Simulation summary

- molybdenum(IV) selenide, atomically thin sheet, +2.4% uniaxial strain in its plane, at right angles to a shortest lattice vector: DFT-LDA hole mass (harmonic mean over directions) 0.623 m_e, energy relative to the unstrained cell 6.090 meV/atom, uniaxial stress, positive in tension 2.601 N/m